{"formula": "wurtzite silicon carbide", "case": "N replacing C (N_C), 25% N", "xc": "GFN1-xTB (tight binding)", "theoretical widest gap near the Fermi level [eV]": 1.936, "theoretical gap between filled and empty levels [eV]": 0.000, "observed": "undoped SiC (2H, P63mc): band gap = 3.3 eV (indirect)"}
{"formula": "Mg4GeSiO8", "sg": "P3m1, trigonal", "case": "neutral O monovacancy (V_O) (site 3 of 4), 28-atom cell", "xc": "PBE", "theoretical widest gap near the Fermi level [eV]": 3.333, "theoretical gap between filled and empty levels [eV]": 3.333}
{"formula": "SiO2 (silica)", "sg": "P1, triclinic", "case": "neutral Si monovacancy (V_Si) (site 3 of 4), 24-atom cell", "xc": "PBE", "theoretical widest gap near the Fermi level [eV]": 3.248, "theoretical gap between filled and empty levels [eV]": 0.382, "observed": "undoped SiO2 (phase not stated): band gap = 9.0 eV (300 K)"}
{"formula": "AlCl3 (aluminum chloride)", "case": "Ge replacing Al (Ge_Al) in a sheet, 25% Ge", "xc": "HSE06+D3(BJ)", "theoretical widest gap near the Fermi level [eV]": 3.694, "theoretical gap between filled and empty levels [eV]": 1.037, "net spin moment of the cell [μB]": 1, "largest spin moment on one atom [μB]": 0.291}
{"formula": "ScInN2", "sg": "Pmm2", "case": "C substituting for N (site 5 of 6), 16.7% C", "xc": "PBE0", "theoretical widest gap near the Fermi level [eV]": 0.962, "theoretical gap between filled and empty levels [eV]": 0.000}
{"formula": "Ni3Zn2O8", "sg": "P6_3mc, hexagonal", "case": "neutral Zn monovacancy (V_Zn) (4-fold site), 26-atom cell", "xc": "PBE0", "theoretical widest gap near the Fermi level [eV]": 1.638, "theoretical gap between filled and empty levels [eV]": 1.638, "net spin moment of the cell [μB]": 2, "largest spin moment on one atom [μB]": 0.581}
{"formula": "Ag2ZnSiO4", "sg": "Pc", "xc": "HSE06@PBE", "theoretical widest gap near the Fermi level [eV]": 2.154, "theoretical gap between filled and empty levels [eV]": 2.154}
{"formula": "CaFCl", "sg": "P6_3/mmc, hexagonal", "xc": "HSE06+D3(BJ)-ATM", "theoretical widest gap near the Fermi level [eV]": 7.142, "theoretical gap between filled and empty levels [eV]": 7.142}